| Compound | Case | Theory | Remark | ΔE (separated reactants → separated products) [eV] | Energy of the desorbed gaseous product relative to its adsorbed state [eV] |
|---|---|---|---|---|---|
| ZnF2(110) | ligand transfer F* + NbCl5 → Cl* + NbFCl4, which hands Cl to a top Zn atom (originally bonded to 5 F), 1.65 nm² cell | RPBE//r2SCAN+rVV10 | not checked against measurements; the product has a lower form | 0.12 | -0.01 |